Simulation summary

At the r²SCAN+rVV10 level, a (310) slab of SrNbO2N (space group Ima2) shows a depth of the conduction band minimum below the vacuum level in semilocal DFT of 3.53 eV and an ionization energy (IE) calculated with a semilocal XC functional of 5.32 eV. According to DFT-PBEsol, AcGaGe (space group I41md) has a V/N of 24.8 A^3/atom. According to DFT-r2SCAN, LuYHg2 (space group Fm-3m) has a V/N of 24.6 A^3/atom. According to DFT-PBE, the (10-11) surface of SrPt2 (space group P6/mmm) has a work function Φ of 4.14 eV. At the DFT-r2SCAN level, CoBe3Al2 (space group Pmna) shows a V/N of 10.3 A^3/atom. At the VASP (PBEsol) level, RhBe (B2) for Be richness = 0.6 shows an exposure percentage of the dominant crystal planes of 79.8 %, a mean electron work function of 4.21 eV and a surface stress (mean) of -0.248 N/m. According to r²SCAN+rVV10, a (111) slab of Hf2GaSb3 (space group P-4m2) has a work function Φ of 4.48 eV. According to DFT-r2SCAN, GdAlSi (space group I41md) has a V/N of 20.6 A^3/atom.